Computed values

formula & space group & system & method & remark & result \\
\hline
orthorhombic Ti5Si & Cmmm & - & DFT-PBEsol & doubtful: it relaxed to a cell whose proportions differ from the given one's by over 8% & density of states N(E) averaged over approximately EF ± 0.4 eV 1.324 states/eV per atom \\
stannite-type Cu2HgSnTe4 & - & point defect Mn_Hg, on 1 of 4 sublattice sites & DFT (LDA) & - & net spin magnetisation per cell 4.96 Bohr magnetons; largest single-site spin moment (m_max) 4.605 Bohr magnetons \\
orthorhombic HfRuSi(100) surface & Pnma & 15.9 Å slab & DFT (r2SCAN) & - & density of states N(E) averaged over approximately EF ± 0.2 eV 0.519 states/eV per atom \\
tetragonal LiBi(110) surface & P4/mmm & 7.1 Å slab & vdW-DF-C09 & doubtful & WF 4.06 eV \\